DFT results

## cubic scandium oxide [Ia-3], complex of N on the O site and N on the O site, minimum-energy configuration at every charge state
HSE06 results
remark: the supercell may bias an open shell's anisotropy; not checked against measurements
variation in defect formation energy with Fermi level at the top of the valence band, charge state +1, isotropic volume change of -1.5%: 51 meV
variation in defect formation energy with Fermi level at the top of the valence band, charge state +1, isotropic volume change of +1.5%: -53 meV
ΔE_f at -2% biaxial strain in the (001) plane, lowest-energy defect orientation, q = +1, E_F = E_VBM: -179 meV
ΔE_f at +2% biaxial strain in the (001) plane, lowest-energy defect orientation, q = +1, E_F = E_VBM: -156 meV
change in defect formation energy at -1% strain under uniaxial stress along [110] for charge state +1, most favorable orientation, Fermi level at the VBM: -71 meV
change in defect formation energy at +1% strain under uniaxial stress along [110] for charge state +1, most favorable orientation, Fermi level at the VBM: -32 meV

## alpha-alumina [R-3c], complex of Y on the Al site and an O self-interstitial, minimum-energy configuration at every charge state
HSE06 results
remark: not checked against measurements
change in defect formation energy at -1.5% volumetric strain under hydrostatic deformation, charge state 0: 560 meV
change in defect formation energy at +1.5% volumetric strain under hydrostatic deformation, charge state 0: -547 meV
formation enthalpy change of the defect in charge state 0 with -2% equibiaxial strain in the (001) plane: 1416 meV
formation enthalpy change of the defect in charge state 0 with +2% equibiaxial strain in the (001) plane: -1334 meV
formation enthalpy change of the defect in charge state 0 with uniaxial loading along [100] to -1% strain, preferred orientation: 148 meV
formation enthalpy change of the defect in charge state 0 with uniaxial loading along [100] to +1% strain, preferred orientation: -363 meV

## monoclinic zirconia, complex of Mg on the Zr site and N on the O site, minimum-energy configuration at every charge state
HSE06 results
remark: the supercell may bias an open shell's anisotropy; not checked against measurements
variation in defect formation energy with Fermi level at the top of the valence band, charge state +2, isotropic volume change of -1.5%: 84 meV
variation in defect formation energy with Fermi level at the top of the valence band, charge state +2, isotropic volume change of +1.5%: -112 meV
ΔE_form (-2% biaxial strain, (001) plane, q = +2, E_F at VBM): 41 meV
ΔE_form (+2% biaxial strain, (001) plane, q = +2, E_F at VBM): -255 meV
ΔE^f (q = +2, E_F = E_v, σ ∥ [100], ε = -1%): 14 meV
ΔE^f (q = +2, E_F = E_v, σ ∥ [100], ε = +1%): -31 meV

## 4H-silicon carbide, complex of As on the Si site and Sc on the Si site, minimum-energy configuration at every charge state
HSE06 results
remark: not checked against measurements
variation in defect formation energy with Fermi level at the top of the valence band, charge state +1, isotropic volume change of -1.5%: 240 meV
variation in defect formation energy with Fermi level at the top of the valence band, charge state +1, isotropic volume change of +1.5%: -236 meV
ΔE_form (-2% biaxial strain, (001) plane, q = +1, E_F at VBM): 740 meV
ΔE_form (+2% biaxial strain, (001) plane, q = +1, E_F at VBM): -586 meV
change in defect formation energy at -1% strain under uniaxial stress along [100] for charge state +1, most favorable orientation, Fermi level at the VBM: 191 meV
change in defect formation energy at +1% strain under uniaxial stress along [100] for charge state +1, most favorable orientation, Fermi level at the VBM: -104 meV